At the hybrid DFT (HSE06) level, monoclinic ordered Ba1.5Sr0.5NF [No. 8] shows a calculated energy band gap of 2.23 eV.

At the a constant relaxation time in r2SCAN with spin-orbit coupling level, ThOs4B4 [P42/n] (temperature: 300) shows a thermopower of the undoped material at 300 K of 37 μV K⁻¹.

According to r2SCAN+rVV10, Ca2PtN2 [C2/m] has an average volume per atom of 14.6 Å^3/atom.

At the hybrid DFT (HSE06) level, CuPtPS2 [Cmc21] shows a calculated smallest direct gap of 1.26 eV and a calculated band gap including spin-orbit coupling of 0.71 eV.

At the r2SCAN+U+rVV10 level, the (310) surface of TiV2O4 [Fd-3m] shows a VBM depth below vacuum of 3.76 eV.

According to DFT (r2SCAN), Ruddlesden-Popper Ba2O4Sn [No. 139] has a hydrogenic donor ionization energy E_D of 26.2 meV, an orbit radius of a donor electron in the hydrogenic model of 15.9 angstrom and an ε_static (point-charge screening) of 17.2.

At the HSE06 with spin-orbit coupling where it matters, at 300 K level, tetragonal ordered CuGa0.5Al0.5Te2 [No. 82] shows a m*_DOS,h (HSE06) of 0.47 m₀.

At the RPBE level, orthorhombic Cu11Ga3 [No. 38] (remark: relaxed again to a volume 8% larger than its try's) shows a carbon adsorption energy calculated with the RPBE functional of 3.57 eV.

At the r2SCAN+rVV10 level, orthorhombic PdSi3Th2 [No. 69] shows a crystal density of 8.74 g cm⁻³, an energy above the convex hull of competing phases of -41 meV/atom, a cohesion energy of 6.20 eV per atom and a total DOS at the Fermi energy of 0.31 per eV per atom.

According to DFT (r2SCAN), ZrTiMo [P4/nmm] (remark: the magnetic order is undecided) has a largest local moment of 0.28 Bohr magnetons, a saturation magnetisation μ_0M_s of 0.17 T, a magnitude of the spin polarization at the Fermi level of 10 % and a magnetic energy difference ΔE = E_other − E_FM (lowest-energy other order) of 0.0 meV per magnetic atom.

According to DFT (r2SCAN), Cu3SbSe4 [P-43m] has a K_0 of 66 GPa.

According to DFT (r2SCAN), monoclinic Ba3O9Ru2Sr [No. 15] has an average volume per atom of 15.6 Å^3/atom.

At the DFT (r2SCAN) level, a phosphorus interstitial (P_i) in cubic NTa3Zr3 [No. 227] (remark: with one N atom pushed out of its site, with the framework broken) shows an E_bind (single P interstitial) of 1.12 eV.

At the HSEsol level, triclinic Ag7CuGa8S8Te8 [No. 1] shows a calculated energy band gap of 1.56 eV.

At the r2SCAN+U level, triclinic BrF15Mn24O32Si8 [No. 1] shows a ΔE_f of -2.63 eV per atom.

According to hybrid DFT (HSE06), corundum-type In2O3 (remark: or more) has a min[E_CB2(k) − E_CB1(k)] for k near the CBM (HSE06) of 3 eV.

At the an optimally tuned hybrid (PBE-based) level, orthorhombic CdCuO4V [No. 63] shows a tuned short-range Fock exchange fraction α of 26.0 % and a ⟨r²⟩ − ⟨r⟩² of the Wannier function used for tuning of 2.42 Å².

At the DFT (r2SCAN) level, a zinc interstitial (Zn_i) in triclinic STa6 [No. 2] (remark: with one S atom pushed out of its site) shows an insertion voltage for a single Zn atom of -0.84 V and a relaxation volume of one Zn interstitial of 15.6 Å^3.

According to DFT (r2SCAN), monoclinic Lu12MoO48Y11 [No. 8] has a crystal density of 7.30 g cm⁻³, an energy above the convex hull of competing phases of 83 meV/atom and a cohesion energy of 6.46 eV per atom.

At the DFT (r2SCAN) level, half-Heusler BiLiMg shows an average volume per atom of 25.9 Å^3/atom.

According to hybrid DFT (HSE06), triclinic CuGe12P3Si16 [No. 1] has a N_v*K* for holes (HSE06) of 2.9, a smallest eigenvalue of the HSE06 hole effective mass tensor of 0.17 m₀, a m_h* in the heaviest direction (HSE06) of 3.66 m₀, a smallest HSE06-calculated vertical energy distance from the hole band to the next band near the VB edge of 0.05 eV, an assured hole Fermi surface complexity factor (HSE06) of 2.9 and an assured valence-band density of states effective mass at the HSE06 level of 0.75 m₀.

According to hybrid DFT (HSE06), monoclinic Ag4CdGe2S7 [No. 9] has a calculated energy band gap of 1.86 eV.

At the r2SCAN+rVV10 level, monoclinic Ba2Li7 [No. 12] (treated as non-magnetic) shows a ΔE_f of 0.02 eV per atom.

According to DFT (r2SCAN), the (131) surface of PrNiGe3 [Cmmm] (no spin) has a surface formation energy of 1.05 J m⁻².

According to DFT (r2SCAN), the (001) surface of monoclinic Pt2S2Sc7 [No. 12] has an electron work function of 3.04 eV.

According to DFT (r2SCAN), monoclinic Li24Nb7O32Ti [No. 8] (remark: the magnetic order is undecided) has a total magnetic moment per atom of 0.02 μB/atom.

According to RPBE, the (0001) surface of trigonal Al2Fe3V [No. 164] (slab: large) has an oxygen adsorption energy calculated with the RPBE functional of -0.767 eV.

According to DFT (r2SCAN), orthorhombic AuBaGe3Sr [No. 69] has a crystal density of 6.67 g cm⁻³, an energy above the convex hull of competing phases of 3 meV/atom, a cohesion energy of 3.87 eV per atom and a total DOS at the Fermi energy of 0.15 per eV per atom.

At the r2SCAN+U level, monoclinic CaCo3O14P4 [No. 14] shows a modulus of rigidity (G) of 51 GPa and a modulus of elasticity in tension of 132 GPa.

According to DFT (r2SCAN), the (311) surface of orthorhombic Ag2In3K [No. 63] has an electron work function of 3.66 eV.

According to r2SCAN+rVV10, the (0001) surface of hexagonal Ag3Li3Sn [No. 176] has a surface formation energy of 0.89 J m⁻².

According to DFT (r2SCAN), tetragonal CuPt2Tm [No. 123] has a modulus of rigidity (G) of 69 GPa and a modulus of elasticity in tension of 181 GPa.